bare TiO2(101) (anatase), reaction Ta(NMe2)5 → Ta(NMe2)4* + NMe2* (dissociative adsorption), 1.16 nm² supercell | r²SCAN+rVV10 (remark: crowded by its periodic images) | Bader charge of the reacting Ti atom at the transition state 2.32 e | Bader charge of the reacting O atom at the transition state -1.24 e | Bader charge of the reacting Ta atom at the transition state 2.67 e | Bader charge of the reacting N atom at the transition state -1.17 e
clean (100) surface of TiN, reaction CCTBA → CO* + C11H10Co2O5* (dissociative adsorption), 1.16 nm² supercell | r²SCAN+rVV10 | Bader charge of the reacting Ti atom at the transition state 1.88 e | Bader charge of the reacting N atom at the transition state -1.71 e | Bader charge of the reacting Co atom at the transition state 0.58 e | Bader charge of the reacting C atom at the transition state 0.78 e